DFT results

According to Meep, on r2SCAN with the gap of HSE06, Ag2BeGeTe4 (I-4, #82) has a WGP extinction ratio at 248 nm of 38.2 dB and a wire-grid transmittance T at λ = 248 nm of 43 %.
At the HSE06 level, KNbS2 (P21/m, #11) shows a theoretical bandgap of 0.00 eV.